{"formula": "monoclinic AlGa5N6", "sg": "Cm", "case": "-1.2% uniaxial strain along [010]", "xc": "GFN1-xTB (tight binding)", "ΔE vs. the undeformed cell [meV atom⁻¹]": 0.843, "uniaxial stress (tension positive) [GPa]": -1.747}
{"formula": "trigonal Ba2S6TiV", "sg": "P-3m1", "case": "+2.25% biaxial strain in the (0001) plane, other dimensions held", "xc": "PET-OMat-S (machine-learned potential)", "ΔE vs. the undeformed cell [meV atom⁻¹]": 7.426, "average of the two in-plane principal stresses (tension taken as positive) [GPa]": 2.199}
{"formula": "monoclinic Ge4HfO16Si2Sn", "sg": "Cm", "case": "-1% biaxial strain in the (100) plane", "xc": "PET-OMAD-S (machine-learned potential)", "ΔE vs. the undeformed cell [meV atom⁻¹]": 3.047, "average of the two in-plane principal stresses (tension taken as positive) [GPa]": -5.132}
{"formula": "ZnCdW2O8", "sg": "P2", "case": "+1.6% uniaxial strain along [100]", "xc": "r2SCAN", "ΔE vs. the undeformed cell [meV atom⁻¹]": 1.254, "uniaxial stress (tension positive) [GPa]": 2.188}